DFT results

HISS run on V_O + S near the interface of a-SiO2 on a-InGaZnO4, 0.8 Å into the a-InGaZnO4 from interface 1 (remark: one site in one model; a lower structure may be missing; the passivant doesn't stay bonded at the defect; includes a wider rearrangement of the stack; an unsure charge correction; its depth differs with its charge; not checked against measurements) finished: ΔE_r of passivation with orthorhombic S8 as source (ΔE_r < 0 exothermic), E_F = midgap of a-InGaZnO4 = -3.93 eV, H2S passivation energy with H2 as by-product, negative when exothermic, Fermi level mid-gap in amorphous InGaZnO4 = -3.43 eV